Simulation summary

Compound  Space group  Theory  CBM effective mass [m0]
PbSc2Te4  R-3m  r2SCAN+rVV10  1.46